Relaxed structures from a DFT study of HfCp(NMe2)3 adsorbed on bare InP(110)

They can include metastable forms and reference structures, such as a clean host or a free molecule. Learned potentials proposed many of the starting structures, and made any amorphous part.

A slab (C11H23HfIn30N3P30), relaxed in r2SCAN+rVV10 with the first 24 atoms held:
98
Lattice="12.4857 0 0 0 11.7716 0 0 0 33" pbc="T T F"
P 2.082 1.655 5
P 6.243 1.657 5.001
P 10.404 1.655 5
P 2.081 7.543 5.002
P 6.243 7.545 5.001
P 10.405 7.543 5.002
In 0 0.414 5.651
In 4.163 0.413 5.651
In 8.323 0.413 5.651
In 0 6.3 5.651
In 4.162 6.301 5.651
In 8.323 6.301 5.651
In 2.083 2.927 7.23
In 6.243 2.928 7.231
In 10.403 2.927 7.23
In 2.08 8.813 7.234
In 6.243 8.815 7.232
In 10.406 8.813 7.234
P 0 4.403 7.308
P 4.162 4.407 7.311
P 8.323 4.407 7.311
P 0 10.293 7.313
P 4.161 10.292 7.313
P 8.325 10.292 7.313
P 2.086 1.483 9.376
P 6.235 1.478 9.364
P 10.401 1.479 9.373
In 0.01 5.914 9.372
In 4.16 5.912 9.377
In 8.328 5.928 9.369
P 2.088 7.42 9.408
P 6.237 7.416 9.403
P 10.415 7.411 9.393
In 4.157 11.74 9.448
In 0.006 11.765 9.4
In 8.317 11.763 9.395
P 0 4.37 11.402
P 4.161 4.38 11.42
P 8.331 4.409 11.409
In 2.089 2.896 11.522
In 6.253 2.929 11.474
In 10.399 2.923 11.498
P 0.014 10.284 11.496
P 8.313 10.28 11.489
In 2.117 8.823 11.591
In 6.198 8.831 11.573
In 10.407 8.819 11.56
P 4.161 10.371 11.613
In 0.02 0.431 13.127
In 8.347 0.445 13.094
In 4.15 6.234 13.102
In 12.435 6.227 13.07
In 8.32 6.264 13.091
In 4.214 0.406 13.487
P 10.42 1.68 13.747
P 6.336 1.771 13.714
P 2.055 1.72 13.775
P 2.035 7.414 13.756
P 6.232 7.471 13.769
P 10.394 7.503 13.774
H 4.165 9.3 14.547
H 2.601 10.043 14.872
H 6.171 10.341 15.076
C 3.598 9.882 15.283
H 4.669 2.809 15.593
H 0.283 10.861 15.61
N 4.269 11.166 15.553
C 5.67 10.862 15.902
H 6.224 0.006 16.113
H 12.132 1.472 16.091
H 3.515 9.26 16.185
H 2.2 3.382 16.45
C 4.289 2.662 16.593
C 0.682 10.862 16.642
H 1.441 10.077 16.693
H 5.72 10.192 16.768
N 1.204 0.392 17.022
C 0.118 1.35 17.075
C 2.996 2.981 17.058
Hf 3.217 0.453 17.203
H 12.341 10.559 17.299
H 0.464 2.326 17.402
H 6.05 1.788 17.637
C 5.021 2.114 17.676
H 11.822 1.009 17.768
C 2.922 2.624 18.426
N 3.531 10.842 18.666
C 4.176 2.094 18.811
H 5.603 11.246 18.774
H 1.529 10.298 19.028
H 2.057 2.717 19.065
H 5.145 9.614 19.267
C 4.832 10.667 19.285
H 2.72 9.053 19.447
C 2.524 10.134 19.436
H 4.435 1.727 19.792
H 4.819 10.986 20.339
H 2.518 10.474 20.483

A slab (C11H23HfIn30N3P30), relaxed in r2SCAN+rVV10 with the first 24 atoms held:
98
Lattice="12.4857 0 0 0 11.7716 0 0 0 33" pbc="T T F"
P 2.082 1.655 5
P 6.243 1.657 5.001
P 10.404 1.655 5
P 2.081 7.543 5.002
P 6.243 7.545 5.001
P 10.405 7.543 5.002
In 0 0.414 5.651
In 4.163 0.413 5.651
In 8.323 0.413 5.651
In 0 6.3 5.651
In 4.162 6.301 5.651
In 8.323 6.301 5.651
In 2.083 2.927 7.23
In 6.243 2.928 7.231
In 10.403 2.927 7.23
In 2.08 8.813 7.234
In 6.243 8.815 7.232
In 10.406 8.813 7.234
P 0 4.403 7.308
P 4.162 4.407 7.311
P 8.323 4.407 7.311
P 0 10.293 7.313
P 4.161 10.292 7.313
P 8.325 10.292 7.313
P 2.086 1.482 9.376
P 6.234 1.476 9.364
P 10.4 1.477 9.371
In 0.009 5.914 9.372
In 4.159 5.913 9.376
In 8.327 5.928 9.369
P 2.087 7.42 9.408
P 6.236 7.418 9.404
P 10.414 7.412 9.394
In 4.156 11.739 9.449
In 0.006 11.764 9.4
In 8.316 11.762 9.396
P 4.16 4.378 11.415
P 8.328 4.406 11.406
P 12.484 4.366 11.398
In 2.09 2.894 11.522
In 6.249 2.926 11.475
In 10.396 2.922 11.493
P 0.014 10.287 11.499
P 8.311 10.281 11.492
In 2.115 8.822 11.59
In 6.196 8.832 11.574
In 10.406 8.82 11.562
P 4.158 10.372 11.616
In 0.021 0.436 13.129
In 8.342 0.447 13.097
In 4.149 6.23 13.098
In 12.43 6.22 13.066
In 8.319 6.261 13.089
In 4.207 0.403 13.499
P 10.416 1.683 13.743
P 6.328 1.772 13.717
P 2.056 1.729 13.781
P 2.031 7.405 13.75
P 6.231 7.466 13.767
P 10.393 7.5 13.773
H 4.181 9.277 14.515
H 2.612 10.007 14.844
H 6.175 10.32 15.064
C 3.607 9.843 15.257
H 0.265 10.855 15.51
N 4.269 11.128 15.551
H 4.814 2.668 15.772
C 5.674 10.836 15.893
H 12.137 1.441 16.056
H 3.521 9.207 16.149
H 6.22 11.755 16.103
H 2.317 3.304 16.498
H 1.374 10.01 16.596
C 0.639 10.816 16.552
C 4.37 2.511 16.745
H 5.736 10.164 16.757
N 1.183 0.321 16.98
C 0.121 1.304 17.039
C 3.063 2.863 17.142
Hf 3.191 0.332 17.23
H 12.272 10.518 17.177
H 0.489 2.271 17.367
H 11.817 0.979 17.731
H 6.034 1.547 17.872
C 5.017 1.912 17.856
C 2.895 2.475 18.492
N 3.439 10.653 18.638
H 5.514 11.011 18.826
C 4.106 1.893 18.938
H 1.416 10.137 18.92
H 1.998 2.584 19.083
H 5.015 9.361 19.205
H 2.567 8.835 19.274
C 2.398 9.92 19.335
C 4.719 10.417 19.28
H 4.293 1.491 19.922
H 2.378 10.185 20.403
H 4.682 10.671 20.351

A slab (C11H23HfIn30N3P30), relaxed in r2SCAN+rVV10 with the first 24 atoms held:
98
Lattice="12.4857 0 0 0 11.7716 0 0 0 33" pbc="T T F"
P 2.082 1.655 5
P 6.243 1.657 5.001
P 10.404 1.655 5
P 2.081 7.543 5.002
P 6.243 7.545 5.001
P 10.405 7.543 5.002
In 0 0.414 5.651
In 4.163 0.413 5.651
In 8.323 0.413 5.651
In 0 6.3 5.651
In 4.162 6.301 5.651
In 8.323 6.301 5.651
In 2.083 2.927 7.23
In 6.243 2.928 7.231
In 10.403 2.927 7.23
In 2.08 8.813 7.234
In 6.243 8.815 7.232
In 10.406 8.813 7.234
P 0 4.403 7.308
P 4.162 4.407 7.311
P 8.323 4.407 7.311
P 0 10.293 7.313
P 4.161 10.292 7.313
P 8.325 10.292 7.313
In 0.012 0 9.393
In 8.324 0.012 9.387
P 2.091 1.492 9.377
P 6.239 1.501 9.399
P 10.415 1.493 9.38
In 4.157 5.909 9.376
In 8.312 5.907 9.379
In 12.476 5.907 9.376
P 2.074 7.403 9.396
P 6.234 7.409 9.396
P 10.395 7.399 9.387
In 4.168 11.755 9.434
P 4.141 4.408 11.434
P 8.323 4.374 11.422
P 12.476 4.409 11.437
In 2.064 2.921 11.514
In 6.211 2.938 11.543
In 10.406 2.92 11.521
In 10.414 8.81 11.546
P 0.007 10.285 11.478
P 8.325 10.281 11.461
In 2.106 8.818 11.561
In 6.23 8.822 11.565
P 4.16 10.324 11.552
In 8.321 0.4 13.108
In 12.453 0.42 13.119
In 8.39 6.248 13.074
In 0.027 6.281 13.11
In 4.196 6.277 13.113
In 4.069 0.325 13.397
P 6.234 1.629 13.734
P 1.988 1.726 13.743
P 6.316 7.462 13.737
P 10.374 1.663 13.771
P 2.108 7.509 13.777
P 10.431 7.521 13.773
H 4.302 3.363 14.317
H 4.598 9.366 14.804
H 6.049 10.369 14.85
H 4.97 4.822 15.078
C 4.247 3.987 15.206
H 3.232 4.417 15.25
H 2.554 10.115 15.301
C 5.122 10.138 15.378
N 4.279 11.335 15.518
H 8.2 1.983 16.003
C 2.956 10.875 15.984
H 2.255 11.707 16.031
H 7.689 11.12 16.191
H 5.382 9.695 16.348
N 4.543 3.242 16.398
Hf 5.122 1.3 16.725
C 7.681 1.49 16.81
C 7.402 0.108 16.902
H 3.024 10.423 16.98
H 2.319 2.31 17.071
H 5.154 4.943 17.502
C 4.428 4.118 17.554
H 3.426 4.568 17.609
H 1.545 0.972 17.932
C 2.358 1.71 17.98
C 7.149 2.12 17.954
N 3.649 1.05 18.13
C 6.701 11.651 18.108
H 7.185 3.178 18.167
H 4.596 3.571 18.483
H 6.358 10.692 18.466
C 6.542 1.128 18.759
H 2.146 2.361 18.841
C 3.591 0.219 19.315
H 2.75 11.284 19.257
H 4.497 11.407 19.455
H 6.048 1.297 19.702
H 3.429 0.823 20.222

A slab (C11H23HfIn30N3P30), relaxed in r2SCAN+rVV10 with the first 24 atoms held:
98
Lattice="12.4857 0 0 0 11.7716 0 0 0 33" pbc="T T F"
P 2.082 1.655 5
P 6.243 1.657 5.001
P 10.404 1.655 5
P 2.081 7.543 5.002
P 6.243 7.545 5.001
P 10.405 7.543 5.002
In 0 0.414 5.651
In 4.163 0.413 5.651
In 8.323 0.413 5.651
In 0 6.3 5.651
In 4.162 6.301 5.651
In 8.323 6.301 5.651
In 2.083 2.927 7.23
In 6.243 2.928 7.231
In 10.403 2.927 7.23
In 2.08 8.813 7.234
In 6.243 8.815 7.232
In 10.406 8.813 7.234
P 0 4.403 7.308
P 4.162 4.407 7.311
P 8.323 4.407 7.311
P 0 10.293 7.313
P 4.161 10.292 7.313
P 8.325 10.292 7.313
P 2.086 1.482 9.375
P 6.234 1.478 9.364
P 10.4 1.478 9.373
In 0.008 5.913 9.372
In 4.159 5.912 9.377
In 8.327 5.928 9.369
P 2.087 7.419 9.408
P 6.236 7.416 9.403
P 10.413 7.411 9.393
In 4.157 11.739 9.448
In 0.005 11.764 9.4
In 8.316 11.762 9.395
P 4.16 4.378 11.418
P 8.328 4.407 11.408
P 12.483 4.367 11.399
In 2.088 2.895 11.519
In 6.25 2.926 11.476
In 10.396 2.922 11.496
P 0.012 10.285 11.498
P 8.31 10.279 11.489
In 2.114 8.822 11.589
In 6.195 8.831 11.573
In 10.405 8.818 11.56
P 4.157 10.37 11.613
In 0.018 0.433 13.128
In 8.343 0.443 13.095
In 4.147 6.233 13.099
In 12.43 6.222 13.068
In 8.317 6.263 13.09
In 4.208 0.405 13.489
P 10.415 1.681 13.745
P 6.332 1.768 13.717
P 2.053 1.724 13.774
P 2.03 7.409 13.752
P 6.229 7.469 13.768
P 10.392 7.501 13.774
H 4.146 9.29 14.539
H 2.583 10.041 14.856
H 6.154 10.329 15.069
C 3.578 9.873 15.272
N 4.253 11.154 15.55
H 4.673 2.792 15.608
H 0.258 10.87 15.589
C 5.652 10.845 15.898
H 12.12 1.491 16.077
H 6.208 11.759 16.115
H 3.485 9.25 16.172
H 2.203 3.377 16.455
C 4.286 2.642 16.605
C 0.653 10.867 16.624
H 1.405 10.077 16.677
H 5.701 10.17 16.759
N 1.181 0.394 17.006
C 0.102 1.358 17.062
C 2.993 2.967 17.065
Hf 3.194 0.439 17.195
H 12.305 10.571 17.276
H 0.454 2.331 17.395
H 6.034 1.746 17.653
C 5.007 2.08 17.688
H 11.801 1.019 17.75
C 2.909 2.602 18.43
N 3.471 10.823 18.66
C 4.157 2.06 18.818
H 5.554 11.17 18.76
H 1.455 10.345 19.034
H 2.041 2.698 19.066
H 5.052 9.556 19.267
C 4.768 10.617 19.278
C 2.445 10.165 19.448
H 2.611 9.08 19.488
H 4.408 1.685 19.799
H 4.767 10.944 20.329
H 2.448 10.534 20.485

A slab (C11H23HfIn30N3P30), relaxed in r2SCAN+rVV10 with the first 24 atoms held:
98
Lattice="12.4857 0 0 0 11.7716 0 0 0 33" pbc="T T F"
P 2.082 1.655 5
P 6.243 1.657 5.001
P 10.404 1.655 5
P 2.081 7.543 5.002
P 6.243 7.545 5.001
P 10.405 7.543 5.002
In 0 0.414 5.651
In 4.163 0.413 5.651
In 8.323 0.413 5.651
In 0 6.3 5.651
In 4.162 6.301 5.651
In 8.323 6.301 5.651
In 2.083 2.927 7.23
In 6.243 2.928 7.231
In 10.403 2.927 7.23
In 2.08 8.813 7.234
In 6.243 8.815 7.232
In 10.406 8.813 7.234
P 0 4.403 7.308
P 4.162 4.407 7.311
P 8.323 4.407 7.311
P 0 10.293 7.313
P 4.161 10.292 7.313
P 8.325 10.292 7.313
In 0.006 0.018 9.386
In 4.154 0.022 9.38
In 8.336 0.033 9.375
P 2.08 1.526 9.399
P 6.241 1.516 9.391
P 10.415 1.527 9.398
In 4.151 5.879 9.412
In 8.318 5.88 9.402
In 12.482 5.881 9.396
P 2.074 7.381 9.39
P 6.237 7.373 9.366
P 10.398 7.375 9.385
P 0.002 10.257 11.433
P 4.156 10.265 11.426
P 8.339 10.297 11.427
In 6.216 2.942 11.543
P 4.153 4.442 11.521
P 8.308 4.417 11.506
P 12.482 4.41 11.496
In 6.26 8.823 11.482
In 10.403 8.797 11.532
In 2.085 2.939 11.567
In 10.391 2.941 11.563
In 2.087 8.775 11.561
In 4.127 0.359 13.093
In 8.304 0.392 13.102
In 12.426 0.36 13.09
In 0.016 6.31 13.157
In 8.329 6.324 13.172
In 4.183 6.27 13.305
P 2.028 1.571 13.748
P 6.207 1.609 13.747
P 6.274 7.645 13.712
P 10.378 1.631 13.783
P 2.079 7.564 13.819
P 10.421 7.564 13.786
H 5.783 4.745 14.787
H 3.803 2.98 15.11
C 4.906 4.895 15.403
H 7.542 3.423 15.53
H 8.248 5.062 15.511
C 3.909 3.91 15.644
C 8.107 4.143 16.13
H 4.494 0.466 16.333
H 9.111 3.722 16.281
C 4.715 5.948 16.361
H 5.319 6.84 16.438
H 6.879 0.557 16.713
C 3.104 4.355 16.704
H 2.243 3.84 17.104
C 3.601 5.61 17.145
H 3.412 1.571 17.199
C 4.347 1.016 17.278
N 7.45 4.434 17.379
C 6.694 1.114 17.645
N 5.467 1.89 17.552
Hf 5.493 3.919 17.657
H 7.552 1.761 17.833
H 8.501 6.233 17.764
H 3.183 6.209 17.939
H 4.228 0.265 18.071
C 8.276 5.264 18.233
H 9.238 4.778 18.445
H 6.634 0.38 18.461
H 7.778 5.45 19.185
H 5.368 6.39 19.342
N 5.208 4.307 19.628
C 5.153 5.665 20.131
H 5.005 2.332 20.295
H 4.165 5.909 20.551
C 4.96 3.348 20.687
H 5.894 5.824 20.928
H 3.971 3.5 21.145
H 5.705 3.442 21.489

A slab (C11H23HfIn30N3P30), relaxed in r2SCAN+rVV10 with the first 24 atoms held:
98
Lattice="12.4857 0 0 0 11.7716 0 0 0 33" pbc="T T F"
P 2.082 1.655 5
P 6.243 1.657 5.001
P 10.404 1.655 5
P 2.081 7.543 5.002
P 6.243 7.545 5.001
P 10.405 7.543 5.002
In 0 0.414 5.651
In 4.163 0.413 5.651
In 8.323 0.413 5.651
In 0 6.3 5.651
In 4.162 6.301 5.651
In 8.323 6.301 5.651
In 2.083 2.927 7.23
In 6.243 2.928 7.231
In 10.403 2.927 7.23
In 2.08 8.813 7.234
In 6.243 8.815 7.232
In 10.406 8.813 7.234
P 0 4.403 7.308
P 4.162 4.407 7.311
P 8.323 4.407 7.311
P 0 10.293 7.313
P 4.161 10.292 7.313
P 8.325 10.292 7.313
In 0.003 0.043 9.37
In 4.17 0.032 9.375
In 8.32 0.026 9.379
P 2.088 1.528 9.391
P 6.25 1.535 9.407
P 10.396 1.531 9.403
In 4.165 5.878 9.398
In 8.317 5.854 9.447
In 12.477 5.874 9.391
P 2.075 7.364 9.375
P 6.246 7.369 9.376
P 10.395 7.363 9.366
P 0.003 10.297 11.411
P 4.157 10.258 11.402
P 8.32 10.266 11.422
P 4.172 4.398 11.494
P 12.471 4.393 11.486
In 2.069 8.811 11.499
In 6.246 8.786 11.518
In 10.412 8.814 11.478
In 2.079 2.932 11.559
In 6.275 2.937 11.589
In 10.356 2.946 11.572
P 8.318 4.484 11.611
In 4.106 0.342 13.071
In 8.307 0.35 13.103
In 12.475 0.382 13.094
In 0.019 6.327 13.091
In 4.175 6.317 13.123
In 8.371 6.294 13.48
P 2.09 7.565 13.745
P 10.495 7.653 13.717
P 6.192 1.531 13.756
P 2.066 1.619 13.774
P 10.387 1.591 13.771
P 6.21 7.606 13.768
H 8.277 3.422 14.583
H 6.72 4.195 14.874
H 10.29 4.443 15.105
C 7.71 4.027 15.3
H 8.755 8.774 15.494
H 4.388 5.099 15.611
N 8.398 5.306 15.555
C 9.791 4.986 15.919
H 10.359 5.895 16.118
H 3.797 7.502 16.098
H 7.607 3.426 16.214
H 6.319 9.358 16.426
C 8.408 8.634 16.507
C 4.797 5.091 16.64
H 5.547 4.299 16.682
H 9.825 4.331 16.797
N 5.334 6.385 17.021
C 7.132 8.959 17.012
C 4.26 7.355 17.084
Hf 7.351 6.428 17.169
H 3.971 4.794 17.301
H 4.614 8.32 17.435
H 10.2 7.762 17.497
C 9.174 8.09 17.568
H 3.469 7.01 17.764
C 7.101 8.612 18.383
N 7.654 5.07 18.657
C 8.366 8.08 18.73
H 9.729 5.462 18.771
H 5.648 4.544 19.019
H 6.258 8.711 19.05
H 9.258 3.837 19.278
C 8.951 4.893 19.285
H 6.827 3.286 19.432
C 6.641 4.369 19.425
H 8.655 7.719 19.705
H 8.934 5.221 20.335
H 6.639 4.704 20.474

A slab (C11H23HfIn30N3P30), relaxed in r2SCAN+rVV10 with the first 24 atoms held:
98
Lattice="12.4857 0 0 0 11.7716 0 0 0 33" pbc="T T F"
P 2.082 1.655 5
P 6.243 1.657 5.001
P 10.404 1.655 5
P 2.081 7.543 5.002
P 6.243 7.545 5.001
P 10.405 7.543 5.002
In 0 0.414 5.651
In 4.163 0.413 5.651
In 8.323 0.413 5.651
In 0 6.3 5.651
In 4.162 6.301 5.651
In 8.323 6.301 5.651
In 2.083 2.927 7.23
In 6.243 2.928 7.231
In 10.403 2.927 7.23
In 2.08 8.813 7.234
In 6.243 8.815 7.232
In 10.406 8.813 7.234
P 0 4.403 7.308
P 4.162 4.407 7.311
P 8.323 4.407 7.311
P 0 10.293 7.313
P 4.161 10.292 7.313
P 8.325 10.292 7.313
In 0.011 0.034 9.375
In 4.166 0.029 9.378
In 8.329 0.037 9.373
P 2.093 1.534 9.407
P 6.242 1.532 9.405
P 10.413 1.523 9.388
In 0.006 5.876 9.392
In 8.321 5.876 9.396
P 2.09 7.364 9.372
P 6.238 7.362 9.363
P 10.405 7.368 9.381
In 4.162 5.85 9.451
P 0.007 10.264 11.405
P 4.175 10.272 11.423
P 8.333 10.293 11.417
P 0.016 4.383 11.48
P 8.322 4.393 11.49
In 2.101 8.797 11.502
In 6.258 8.805 11.477
In 10.406 8.815 11.509
In 2.126 2.932 11.592
In 6.208 2.943 11.58
In 10.407 2.922 11.556
P 4.168 4.476 11.616
In 12.449 0.344 13.081
In 4.162 0.351 13.112
In 8.324 0.379 13.101
In 0.008 6.321 13.075
In 8.354 6.324 13.104
In 4.206 6.28 13.487
P 2.047 7.593 13.731
P 6.336 7.642 13.712
P 2.049 1.537 13.766
P 6.24 1.593 13.783
P 10.403 1.617 13.776
P 10.431 7.563 13.757
H 4.197 3.474 14.672
H 2.584 4.13 14.964
H 6.127 4.623 15.233
H 4.164 9.3 15.152
C 3.586 4.047 15.38
N 4.175 5.378 15.622
H 0.656 4.955 15.668
H 1.889 10.05 15.66
C 5.581 5.159 16.021
H 6.088 6.104 16.213
H 4.952 8.135 16.212
C 4.26 8.992 16.206
H 3.529 3.445 16.297
H 0.004 7.498 16.262
C 0.819 5.459 16.61
C 2.064 9.766 16.71
N 2.975 8.653 16.784
H 4.765 9.796 16.76
H 5.64 4.542 16.924
C 0.457 6.783 16.934
Hf 3.003 6.664 17.07
H 1.102 9.519 17.157
H 2.471 10.646 17.227
H 1.774 3.854 17.826
C 1.41 4.868 17.756
C 0.83 7.016 18.278
N 4.359 6.576 18.58
H 4.156 4.48 18.718
C 1.407 5.831 18.79
H 0.714 7.943 18.819
H 4.72 8.627 18.849
C 4.622 5.317 19.246
H 5.7 5.109 19.296
C 4.957 7.672 19.315
H 6.051 7.569 19.358
H 1.794 5.693 19.788
H 4.241 5.315 20.279
H 4.594 7.701 20.354
